Simulation summary

Within r2SCAN+U+rVV10, molybdenum(II) chloride (MoCl2) [#64] is found to have a per-atom electron population of the occupied Mo(4d) states of 5.0, an occupied Mo 4d band center relative to the valence band maximum of -2.25 eV, a per-atom electron population of the occupied Cl(3p) states of 5.3 and an occupied Cl 3p band center relative to the valence band maximum of -3.32 eV.